First-principles data

compound & symmetry & method & volume [Å³/atom] \\
\hline
orthorhombic Ti$_2$SrRaO$_6$ & Cmc2$_1$, No. 36 & r2SCAN & 13.6 \\
trigonal TiTeI & P$\bar{3}$m1, No. 164 & rev-vdW-DF2 & 28.9 \\
NaRh2O3(OH) & P21/m & r2SCAN & 10.0 \\
cubic PbAuCa & F$\bar{4}$3m, No. 216 & r2SCAN & 27.5 \\
triclinic Mo$_2$NaO$_4$ & P$\bar{1}$, No. 2 & r2SCAN+rVV10 & 11.8 \\
rhombohedral MnCaO$_2$ & R$\bar{3}$m, No. 166 & r2SCAN+U & 12.3 \\
cubic Na$_2$RbAs & Fm$\bar{3}$m, No. 225 & r2SCAN & 26.3 \\
triclinic Al$_2$Tl$_2$Li$_3$F$_{11}$ & P1, No. 1 & r2SCAN & 13.1 \\